DFT results

Q: What does r²SCAN+rVV10 give for methoxo(methyl)bis(methylcyclopentadienyl)hafnium adsorbed on pristine C54-TiSi2(001) (simulation cell cross-section 1.57 nm²) (remark: a lower, reacted state exists; the slab has a lower form)?
A: The shortest distance from the molecule's O to the surface's Ti is 2.02 Å, the shortest distance from the molecule's C to the surface's Ti is 2.64 Å, the maximum Hf-O bond elongation upon adsorption is 13 % and the net Bader charge of the adsorbed molecule is -0.30 e.

Q: What does r²SCAN+rVV10 give for tricarbonyl(trimethylenemethane)ruthenium adsorbed on a full inhibitor layer of 1,2-ethanedithiol (bound by ethanedithiol → C2H5S2* + ½ H2; 3.4 per nm²), less one molecule per cell, on bare TiN(100) surface (simulation cell cross-section 1.78 nm²) (remark: the reference layer relaxed to a lower form)?
A: The shortest distance from the molecule's O to the surface's Ti is 2.29 Å, the height of the precursor's Ru relative to the undisturbed layer's topmost non-H atom is 1.4 Å and the net Bader charge of the adsorbed molecule is -0.08 e.